r2SCANh predicts that tetragonal LiBaTeF (P4/nmm) has a computed band gap of 3.58 eV.
r2SCANh gives orthorhombic strontium stannate (Imma) a computed band gap of 3.49 eV. In the lab, SrSnO3 (Pnma) shows an optical gap of 3.88 eV (298 K, direct allowed transition, undoped, UV-visible absorption).